Si(100)-(2×1) slab, one OH plus one H per dimer, every OH on the same row side, etch step (*Si)2(*SiH)Si(OH) + HBr(g) → (*Si)2(*SiH)SiBr + H2O(g) (HBr replacing OH), surface unit cell of 1.18 nm²; r²SCAN+rVV10; equilibrium length of the newly formed Si-Br bond in the optimized product structure 2.27 angstrom